Formula  System  Theory  Remark  Band center of the majority-spin Ta d impurity band in the conduction band relative to E_VBM [eV]  low-energy edge of the majority-spin tantalum d level in the conduction band, referenced to the valence band top [eV]  top of the spin-majority Ta d-derived band in the CB, measured from the VBM [eV]  Majority-channel occupation of the conduction-band Ta d level [%]  Share on Ta of the majority-spin Ta d level in the conduction band [%]
HfS₂:Ta (space group P-3m1) with Ta substituting 11.1% of Hf, [Ta_Hf] = 1.7×10²¹ cm⁻³  bulk layered compound, periodic impurities in the neutral charge state, lattice vectors from r2SCAN+rVV10 before doping, SOC off  r2SCAN on r2SCAN+rVV10 geometries  not checked against measurements  1.46  1.11  1.77  28  48